Compound & Case & Theory & Remark & BE(Zn 2p3/2) relative to E$_{vac}$ of the surface prior to adsorption (single-line experimental calibration) [eV] \\
\hline
bare a-InGaZnO$_{4}$ & surface Zn atom (bonded to 4 O; 1.7 Å below the adsorbate-free surface's top heavy atom) beside intact adsorbed SiH3(NiPr2), coverage 0.86 × 10¹⁴ cm⁻² & r²SCAN ΔSCF on r²SCAN+rVV10 geometries & its lab check passed, but had no case like this; one small patch, and a learned potential made the glass; partly dissociated, with a bond stretched by over 18%; its calibration, in a metal, may not carry over; at best metastable, as a reacted form is lower; a bond of the surface opens & 1027.19 \\
bare w-ZnO(10$\bar{1}$0) & surface Zn atom (bonded to 3 O, and to N of the adsorbate; level with the adsorbate-free surface's top heavy atom; Zn-O 1.94 to 2.06 Å, Zn-adsorbate N 2.03 Å) beside the adsorbed product of the step Hf(NMe2)4 → Hf(NMe2)3* + NMe2*, coverage 0.75 × 10¹⁴ cm⁻² & PBEsol ΔSCF on r²SCAN+rVV10 geometries & its lab check passed, but had no case like this; its calibration, in a metal, may not carry over; the product may have lower forms & 1026.49 \\